First-principles data

Within r²SCAN, InAlP2 (P-4m2) with Se on 3.12% of the P sites (6.8×10²⁰ cm⁻³) (ordered alloy, periodic array of neutral dopants, at the undoped r2SCAN lattice, no spin-orbit coupling) (remark: not checked against measurements; the sampled k-points may miss some valleys) is found to have a Fermi energy measured from the bottom of the conduction band in the dopant-free host with as many added electrons and a uniform neutralizing background of 0.267 eV.